formula & symmetry & case & functional & remark & result \\
\hline
PtSeO₄ & I4̄ & - & r²SCAN & - & density 6.929 g/cm³; mean distance to the nearest neighbour 1.740 Å; lattice constant a 6.169 Å; lattice constant c 4.258 Å \\
TiMoGe₂Si₂ & Amm2 & -2% strain applied along the [001] axis & CHGNet 0.3.0 (machine-learned potential) & - & lowest optical phonon at the zone centre (negative if imaginary) -77.10 cm⁻¹ \\
Ba₂AgAs & Fm3̄m & - & GGA-PBEsol & - & volume 30.7 Å³/atom \\
MgHf₂Rh & P4mm & at 6 GPa & HSE & without LO-TO splitting & top optical phonon 309 cm-1 \\
Be2Au & Fd-3m & - & r²SCAN & - & energy of formation -0.12 eV/atom \\
V₃W₂ & Fmmm & - & GGA-PBEsol & - & density of states within about 0.4 eV of the Fermi level 1.033 states/eV per atom \\
Mo₂AlC MAX phase & P6₃/mmc & - & TM & - & volume 13.1 Å³/atom \\
Cu₂HfAs₂ & P3̄m1 & - & r²SCAN & - & energy of formation -0.50 eV/atom \\
In₂GaAlP₄ & Cm & -1.2% isotropic strain within the (100) plane & r²SCAN & - & energy relative to the unstrained cell 3.490 meV/atom; mean in-plane stress, positive in tension -2.060 GPa \\
Te₂Se & R3m & - & r2SCAN+D3(BJ) & - & lowest optical phonon at the zone centre (negative if imaginary) 79.37 cm⁻¹ \\
Sr₂Au & Fm3̄m & - & r²SCAN & - & density 5.560 g/cm³; mean distance to the nearest neighbour 3.305 Å; lattice constant a 7.633 Å; mean distance from the Au site to its 8 nearest neighbours 3.305 Å \\
CdGaAsO & R3m & - & r²SCAN & without LO-TO splitting & top optical phonon 529 cm-1 \\
SiGe3 & R-3m & - & GGA-PBEsol & - & computed smallest direct gap 0.421 eV \\
CsK₂Rb₂F₅ & C2/m & -1% strain applied along the [001] axis & r2SCAN+D3(BJ)-ATM & - & volume 21.5 Å³/atom \\
LiLaSTe & P3m1 & - & LDA+SOC & - & energy of formation -1.65 eV/atom \\
Sc₂InN₃ & P3̄m1 & -2.4% isotropic strain within the (0001) plane & HSE & - & computed smallest direct gap 3.129 eV \\